Calculated properties

- hydrogen-passivated Si(100)-2×1 surface with a single H on every dimer atom, F atom (in CHF2; bonded to C; one of 2 alike) of reacted CF2 (turned into CHF2 (with H from the slab, on Si)), areal coverage of 0.85 per square nanometer: PBEsol ΔSCF on r2SCAN+rVV10 geometries (remark: other products may be lower) E_B(F 1s) (adsorbate-free surface E_vac = 0, calibrated to one experimental line) 691.26 eV